Simulation summary

transition-state theory on optB88-vdW//r²SCAN+rVV10 (no better than guessing on published processes) gives the initial uptake of bis(acetylacetonato)dioxomolybdenum with no inhibitor on amorphous WO3 with 4.1 OH per nm² (a model of tungsten's native oxide) versus amorphous Si3N4 with 4.3 NH2 and 4.3 NH per nm² (precursor at 10 Pa) (remark: r2SCAN+rVV10 missed its lab check on sticking probabilities; first steps on ideal surfaces, not a film's selectivity; one patch of a glass that a learned potential made; the limits are for a further step that takes 1 s or no time; the slab has a lower form; this approach missed its lab check on selectivity; uptake on Si3N4 may be too low; uptake on oxidised W is rough) a log₁₀ of uptake rate on oxidized W over Si3N4 (lower limit, 350 °C) of -2.9 and an upper bound on log10(rox-W/r_Si3N4) at 350 °C of -0.1.